Relaxed structures from a DFT study of Cu at the Σ9 (221)[1-10] symmetric tilt grain boundary in bcc Mo

They can include metastable forms and reference structures, such as a clean host or a free molecule. Learned potentials proposed many of the starting structures, and made any amorphous part.

A bicrystal and its third vector (CuMo143), relaxed in r2SCAN:
144
Lattice="6.6838 6.6838 -0.0065 -6.6838 6.6838 -0.0063 -0.0002 -0.0246 25.6542" pbc="T T T"
Mo -2.228 5.87 0.532
Mo 2.228 5.865 0.525
Mo -2.227 11.039 0.543
Mo 2.228 11.044 0.547
Mo 0 12.554 0.525
Mo -0.001 4.355 0.555
Mo -2.228 2.846 0.969
Mo 2.228 2.841 0.958
Mo 0 9.53 0.963
Mo 0.001 1.435 1.788
Mo -2.228 8.119 1.775
Mo 2.228 8.119 1.778
Mo -4.456 6.607 2.287
Mo 0 6.606 2.284
Mo 4.456 6.606 2.277
Mo -2.229 5.034 2.839
Mo 2.228 5.034 2.833
Mo 0.001 11.717 2.832
Mo -2.227 10.272 3.243
Mo 2.228 10.27 3.249
Mo -0.001 3.588 3.256
Mo -4.456 8.791 3.799
Mo -0.001 8.79 3.804
Mo 4.457 8.79 3.804
Mo -0.001 0.637 4.374
Mo -2.227 7.321 4.361
Mo 2.228 7.324 4.365
Mo -4.456 5.818 4.881
Mo 0.001 5.818 4.881
Mo 4.456 5.818 4.874
Mo -2.23 4.33 5.396
Mo 2.228 4.331 5.387
Mo 0.002 11.013 5.389
Mo -0.002 2.845 5.923
Mo -2.226 9.529 5.91
Mo 2.228 9.525 5.921
Mo -4.456 8.049 6.429
Mo 0.002 8.045 6.439
Mo 4.454 8.044 6.439
Mo -2.226 6.553 6.974
Mo 2.228 6.554 6.975
Mo -0.001 13.237 6.968
Mo -4.456 5.076 7.509
Mo 0.001 5.074 7.501
Mo 4.455 5.074 7.494
Mo -2.232 3.579 8.025
Mo 2.228 3.584 8.015
Mo 0.005 10.262 8.019
Mo -0.005 2.105 8.533
Mo -2.222 8.789 8.52
Mo 2.228 8.792 8.532
Mo -4.456 7.286 9.058
Mo -0.001 7.288 9.074
Mo 4.457 7.288 9.074
Mo -2.215 5.813 9.594
Mo 2.228 5.827 9.583
Mo -0.013 12.497 9.588
Mo -2.226 11.023 10.149
Mo -0.002 4.34 10.162
Mo 2.228 11.023 10.163
Mo 2.228 2.85 10.623
Mo -2.245 2.841 10.665
Mo 0.018 9.525 10.658
Mo 0.003 1.431 11.037
Mo -2.231 8.115 11.024
Mo 2.228 8.078 11.035
Mo -4.456 6.502 11.727
Mo 0.07 6.504 11.795
Mo 4.386 6.504 11.788
Mo -2.206 5.034 12.063
Mo 2.228 5.016 12.072
Mo -0.022 11.718 12.056
Mo -2.218 7.448 13.343
Cu 2.228 7.404 13.344
Mo -0.011 0.764 13.356
Mo -2.205 2.278 13.386
Mo 2.228 2.29 13.377
Mo -0.024 8.962 13.379
Mo -0.009 3.797 13.77
Mo 2.227 10.381 13.758
Mo -2.219 10.48 13.757
Mo -2.235 5.197 14.622
Mo 2.227 5.199 14.598
Mo 0.006 11.881 14.616
Mo 0.062 6.727 15.048
Mo 4.392 6.727 15.048
Mo -4.456 6.708 15.078
Mo -2.232 8.281 15.649
Mo 2.227 8.284 15.614
Mo 0.003 1.597 15.661
Mo -2.238 3.031 16.067
Mo 2.227 3.037 16.071
Mo 0.009 9.714 16.06
Mo -4.457 4.524 16.614
Mo -0.006 4.529 16.612
Mo 4.461 4.529 16.605
Mo -2.216 5.995 17.173
Mo 2.227 6.001 17.176
Mo -0.013 12.679 17.166
Mo -4.457 7.489 17.679
Mo 0.006 7.494 17.672
Mo 4.449 7.494 17.672
Mo 0 2.3 18.204
Mo -2.229 8.984 18.191
Mo 2.227 8.986 18.204
Mo -2.231 3.785 18.727
Mo 2.227 3.79 18.717
Mo 0.002 10.469 18.721
Mo -4.456 5.27 19.243
Mo 4.456 5.268 19.244
Mo -0.001 5.268 19.251
Mo -0.004 0.076 19.787
Mo -2.225 6.76 19.774
Mo 2.227 6.76 19.776
Mo -4.456 8.24 20.299
Mo -0.002 8.24 20.3
Mo 4.456 8.24 20.3
Mo 0 3.053 20.823
Mo -2.229 9.737 20.811
Mo 2.227 9.733 20.818
Mo -2.23 4.526 21.339
Mo 2.227 4.527 21.333
Mo 0.001 11.21 21.332
Mo -4.456 6.024 21.887
Mo 0.001 6.024 21.89
Mo 4.454 6.024 21.883
Mo -0.002 0.814 22.4
Mo -2.227 7.498 22.387
Mo 2.227 7.5 22.39
Mo -2.227 2.296 22.963
Mo 2.227 2.295 22.96
Mo -0.002 8.98 22.957
Mo -0.002 3.777 23.449
Mo -2.227 10.461 23.436
Mo 2.227 10.461 23.44
Mo 0 11.888 23.849
Mo -2.229 5.204 23.856
Mo 2.227 5.202 23.85
Mo -4.456 6.821 24.558
Mo 0.001 6.826 24.569
Mo 4.454 6.826 24.569
Mo -0.001 1.611 24.876
Mo -2.228 8.294 24.864
Mo 2.227 8.295 24.865
